First-principles data

## TbBr₃ (space group P6₃/mmc, no. 194)
r2SCAN+rVV10 results
formation energy: -2.0 eV per atom

## Ba₅Mg₄Ga₄ (space group I4/m, no. 87)
r2SCAN results
quadrupole coupling size (Ga): 13.9 MHz
highest NQR line (Ga): 7.04 MHz

## BaGa₂UBr₈ (space group P2/m, no. 10)
r2SCAN+U results
net magnetic moment: 0.2 μB per atom

## Sc3Mg4In (space group Immm)
r2SCAN results
largest spin moment within a sphere: 0.51 μB

## Pb₂O₃ (space group R3̄c, no. 167)
r2SCAN results
electron density of states mass: 4.0 m_e
effective density of conduction states at 300 K: 2e+20 per cm³
distance to the next conduction band: 3.29 eV
hole mass: 1.6 m_e
hole density of states mass: 5.9 m_e
effective density of valence states at 300 K: 3.6e+20 per cm³

## Pd₅Bi₂ (space group C2/m, no. 12)
r2SCAN results
volume: 18 Å³ per atom

## Li8FeO6 (space group P-1)
r2SCAN+U shifted to the HSE06 gap results
refractive index at 589 nm (at 61° from b): 1.92
refractive index at 589 nm (at 23° from c): 2.31
refractive index at 589 nm (at 36° from a): 2.36

## LuIr₂ (space group Fd3̄m, no. 227)
r2SCAN results
permittivity at 633 nm (ε1): -2.2
permittivity at 633 nm (ε2): 40

## ZrNi₂In₅ (space group I4/mmm, no. 139)
r2SCAN results
unscreened plasma energy of free electrons: 4.08 eV
least unscreened plasma energy over polarisations: 3.14 eV
lowest plasmon: 12.96 eV
sunlight absorbed by an opaque piece: 43 %
daylight through a 10 nm film: 19 %
width of hyperbolic range: 0.00 eV

## CsLi₆TaO₆ (space group R3̄m, no. 166)
r2SCAN results
energy above hull: 8 meV/atom
cohesive energy: 4.86 eV/atom
density: 5.10 g/cm³
formation energy with spin-orbit coupling: -2.345 eV/atom

## Ca₂Zn₂Ga (space group C2/c, no. 15)
r2SCAN results
interband ε2 (3 eV): 6.4
interband ε2 (5 eV): 4.6

## Mg₂RuGa₃ (space group Cmcm, no. 63)
r2SCAN results
reflectance (450 nm): 50 %
reflectance (550 nm): 48 %
reflectance (633 nm): 49 %
reflectance (650 nm): 50 %

## Fe₂Rh₅Ir₅ (space group P1̄, no. 2)
r2SCAN results
nearest neighbours (Fe–Ir): 2.66 Å
nearest neighbours (Ir–Ir): 2.66 Å
nearest neighbours (Rh–Ir): 2.66 Å
nearest neighbours (Fe–Rh): 2.67 Å

## BaPbSi₂O₆ (space group Cmcm, no. 63)
r2SCAN results
distance to the next valence band: 0.00 eV

## Ti4C3P (space group R-3m)
r2SCAN results
states at the Fermi level: 0.22 per eV per atom

## Mg2PtSi2 (space group P4/mbm)
r2SCAN results
states at Fermi level with spin-orbit coupling: 0.29 per eV per atom
cohesive energy with spin-orbit coupling: 4.07 eV/atom

## YAsS3 (space group Ama2)
r2SCAN+rVV10 results
shear modulus: 11.0 GPa
Young's modulus: 28.5 GPa
Poisson ratio: 0.30
density: 3.21 g/cm³
hydrostatic bulk modulus: 19.0 GPa
universal anisotropy index: 7.4

## Zr₆Al₂P (space group P6̄2m, no. 189)
r2SCAN results
shear modulus: 59.9 GPa
Young's modulus: 154 GPa
Poisson ratio: 0.29
density: 5.70 g/cm³
hydrostatic bulk modulus: 119 GPa
universal anisotropy index: 0.77

## CaRh₃ZnSi (space group P6̄m2, no. 187)
r2SCAN results
field gradient Vzz (Zn): -5.04 ×10²¹ V/m²
field gradient's asymmetry (Zn): 0.00
quadrupole coupling size (Zn): 14.9 MHz
highest NQR line (Zn): 4.46 MHz
field gradient Vzz (Si): -3.58 ×10²¹ V/m²
field gradient's asymmetry (Si): 0.00

## Ce₄S₃Cl (space group Cmmm, no. 65)
r2SCAN results
theoretical band gap: 0.0 eV

## LaYAs2 (space group P4/mmm)
r2SCAN+rVV10 results
field gradient Vzz (La): 0.34 ×10²¹ V/m²
field gradient's asymmetry (La): 0.00
quadrupole coupling size (La): 1.70 MHz
highest NQR line (La): 0.364 MHz
field gradient Vzz (Y): -0.51 ×10²¹ V/m²
field gradient's asymmetry (Y): 0.00

## trirutile-type Li₂MoF₆ (space group P4₂/mnm, no. 136)
r2SCAN+U results
theoretical band gap: 1.8 eV

## Fe₂CoRh₈ (space group C2/m, no. 12)
r2SCAN results
plasma frequency: 2.73 eV
rms Fermi velocity: 1.97 ×10⁵ m/s
resistivity times mean free path: 14.4 ×10⁻¹⁶ Ω m²
lowest plasma frequency: 2.35 eV
highest plasma frequency: 2.94 eV
resistivity times mean free path along best axis: 12.3 ×10⁻¹⁶ Ω m²

## SrPdPt₂O₆ (space group Cmmm, no. 65)
HSE06 results
theoretical band gap: 1.6 eV

## CaCu₄Si₃ (space group P4/mmm, no. 123)
r2SCAN results
permittivity at 633 nm (ε1): -8.5
permittivity at 633 nm (ε2): 6.7

## PdPt₃S₈ (space group R3̄m, no. 166)
r2SCAN+rVV10 results
electron mass (in the ab plane): 0.40 m_e
electron mass (along c): 0.43 m_e

## Li₃CuFe₂O₆ (space group C2/m, no. 12)
r2SCAN+U shifted to the HSE06 gap results
refractive index at long wavelengths: 2.26
electronic permittivity: 5.11
refractive index at 589 nm: 2.50
birefringence at long wavelengths: 0.183
birefringence at 589 nm: 0.224
onset of direct absorption at 1 per μm: 2.36 eV

## Ru₅Ir (space group P6̄2m, no. 189)
r2SCAN results
remark: metallic, and in good metals electrons carry most of the heat
electronic thermal conductivity by Wiedemann Franz at 300 K: 85 W/(m K)
bulk over shear modulus: 1.68
longitudinal sound speed: 6.63 km/s
transverse sound speed: 3.82 km/s
mean sound speed: 4.24 km/s
Debye temperature: 529 K
minimum lattice thermal conductivity: 1.4 W/(m K)

## Pd3Cu2Au2 (space group C2/m)
r2SCAN results
states at Fermi level with spin-orbit coupling: 0.35 per eV per atom

## Ba2MgAg3Sn4 (space group P-4m2)
r2SCAN results
theoretical band gap with spin-orbit coupling: 0.00 eV

## Y5PtBi2 (space group Pnma)
r2SCAN+rVV10 results
formation energy: -1.0 eV per atom

## La₆SnSe₃S₂ (space group C2/m, no. 12)
r2SCAN+rVV10 results
electrons per atom (filled shells, La 5d): 2.1
electrons per atom (filled shells, La 4f): 0.2
band centre from the Fermi level (filled shells, La 4f): -2.18 eV
electrons per atom (filled shells, Sn 5s): 1.3
band centre from the Fermi level (filled shells, Sn 5s): -6.98 eV
electrons per atom (filled shells, Sn 5p): 2.9